DFT results

r²SCAN predicts that Cu$_{3}$AsSe$_{4}$ [I$\bar{4}$2m] has a density of states within about 0.4 eV of the Fermi level of 0.344 states/eV per atom.
rev-vdW-DF2 gives Ga incorporated on the Ge sublattice (Ga$_\text{Ge}$) (5-fold site) in La$_{3}$Pd$_{4}$Ge$_{4}$ [C2/m] (1 in 12) a density of states within about 0.4 eV of the Fermi level of 0.654 states/eV per atom.
r²SCAN predicts that GdTi$_{7}$C$_{8}$ [P4/mmm] (far pair) has a density of states within about 0.4 eV of the Fermi level of 0.199 states/eV per atom, a spin polarisation near the Fermi level of -0.35 %, a net spin moment of the cell of 13.84 μB, a largest spin moment on one atom of 6.814 μB and an interaction energy of the pair (negative for attraction) of 0.049 eV.
GGA-PBEsol predicts that ScTi$_{5}$Co$_{6}$ [Immm] has a density of states within about 0.4 eV of the Fermi level of 1.034 states/eV per atom, a spin polarisation near the Fermi level of 10.28 % and a largest spin moment on one atom of 0.690 μB.
SOGGA11 gives trigonal Pd2AuTe6 [P-31m] a density of states within about 0.4 eV of the Fermi level of 0.546 states/eV per atom.
GGA-PBEsol gives a neutral native Si interstitial (Si$_\text{i}$) in WTi$_{2}$SiC$_{4}$ [Pm] (32-atom cell) a density of states within about 0.4 eV of the Fermi level of 0.392 states/eV per atom.
HISS gives Pb substituting for Sn in Pd9NiSn2 [P4/mmm] (1 in 4) a density of states within about 0.4 eV of the Fermi level of 0.291 states/eV per atom and a spin polarisation near the Fermi level of -14.13 %.
optPBE-vdW predicts that a neutral Ge-on-Ni antisite (Ge$_\text{Ni}$) in BaNiRuGe$_{2}$ [I$\bar{4}$m2] (25-atom cell) has a density of states within about 0.4 eV of the Fermi level of 0.559 states/eV per atom.
GGA-PBEsol predicts that a neutral missing Fe atom (Va$_\text{Fe}$) (8-fold site) in V$_{4}$CrFe$_{3}$ [P4/mmm] (32-atom cell) has a density of states within about 0.4 eV of the Fermi level of 1.145 states/eV per atom, a spin polarisation near the Fermi level of 13.46 % and a largest spin moment on one atom of 0.668 μB.
GGA-PBEsol predicts that Cd substituting for In in Mg2La3In [C2/m] (1 in 4) has a density of states within about 0.4 eV of the Fermi level of 0.972 states/eV per atom.
LDA predicts that Sn substituting for Cu in CaCuO2 [P4/mmm] (8.33% Sn) has a density of states within about 0.4 eV of the Fermi level of 0.142 states/eV per atom.
GGA-PBEsol gives a neutral missing Pd atom (V$_\text{Pd}$) in Sr$_{2}$PdAl [R3m] (28-atom cell) a density of states within about 0.4 eV of the Fermi level of 0.881 states/eV per atom.
HSE gives Cd incorporated on the Mg sublattice (Cd$_\text{Mg}$) in CaMg$_{2}$Au$_{2}$ [I4/mmm] (1 in 10) a density of states within about 0.4 eV of the Fermi level of 0.367 states/eV per atom.
LAK gives a neutral Si-on-Ge antisite (4-fold site) in GeSiC3 [Cm] (30-atom cell) a density of states within about 0.4 eV of the Fermi level of 0.104 states/eV per atom.
optPBE-vdW gives Ta$_{11}$Nb [Cmmm] a density of states within about 0.4 eV of the Fermi level of 1.353 states/eV per atom.
revTPSS predicts that a neutral Ag-on-Pd antisite in Ca4PdAg [P4/mmm] (24-atom cell) has a density of states within about 0.4 eV of the Fermi level of 0.631 states/eV per atom.